Q: What does r2SCAN give for WFeSi (space group F4̄3m)?
A: The mass per unit volume is 10.64 g/cc, the energy above the convex hull of competing phases is 95 meV atom⁻¹ and the cohesive energy per atom is 5.94 eV/atom.

Task: estimate the r2SCAN result for CaLaCu4 (space group Imm2).
Answer: mass per unit volume 6.28 g/cc, energy above the convex hull of competing phases 16 meV atom⁻¹, cohesive energy per atom 3.74 eV/atom and density of states at the Fermi energy 0.54 per eV per atom

Task: estimate the rev-vdW-DF2 result for Pb₂Sn₂As₃ (space group R3̄m).
Answer: mass per unit volume 7.64 g/cc, energy above the convex hull of competing phases -15 meV atom⁻¹ and density of states at the Fermi energy 0.30 per eV per atom

Task: estimate the r2SCAN+rVV10 result for CdInPSe (space group Pmn2₁).
Answer: mass per unit volume 5.21 g/cc, energy above the convex hull of competing phases 14 meV atom⁻¹ and cohesive energy per atom 3.08 eV/atom

Task: estimate the r2SCAN+U result for Ba2MnSi2O7 (space group P-421m).
Answer: mass per unit volume 4.40 g/cc and energy above the convex hull of competing phases -25 meV atom⁻¹

Task: estimate the r2SCAN result for Hf₄ZrC₄ (space group P1̄).
Answer: mass per unit volume 11.24 g/cc, energy above the convex hull of competing phases 10 meV atom⁻¹, cohesive energy per atom 7.84 eV/atom and density of states at the Fermi energy 0.26 per eV per atom

Q: What does r2SCAN give for ThMn2Ge2 (space group I4/mmm)?
A: The mass per unit volume is 8.58 g/cc, the energy above the convex hull of competing phases is -126 meV atom⁻¹, the cohesive energy per atom is 4.63 eV/atom and the density of states at the Fermi energy is 0.26 per eV per atom.

Q: What does r2SCAN give for Y2CuGaGe2 (space group Imm2)?
A: The mass per unit volume is 6.32 g/cc, the energy above the convex hull of competing phases is 10 meV atom⁻¹, the cohesive energy per atom is 4.55 eV/atom and the density of states at the Fermi energy is 0.39 per eV per atom.